In3ZnSbTe4 (space group P1, #1) by r2SCAN+D3(BJ) => volume 33.9 Å³/atom
VTa3 (space group P2/m, #10) by WC => calculated band gap 0.00 eV